Simulation summary

Q: What does DFT (PBE) give for orthorhombic CsNdZnSe<sub>3</sub> in Cmcm (remark: 4f moments left out)?
A: The net moment is 0.00 μB/atom.

Experiment gives TiCoSn (F-43m) a saturation moment per atom of 0.119 μB (C1_b half-Heusler).
Task: estimate the DFT (PBE) result for half-Heusler TiCoSn.
Answer: net moment 0.27 μB/atom

Q: What does r2SCAN meta-GGA give for orthorhombic NbWOsB in Cmc2<sub>1</sub>?
A: The net moment is 0.00 μB/atom.

Task: estimate the r2SCAN meta-GGA result for KH3PO4Cl in P3.
Answer: net moment 0.00 μB/atom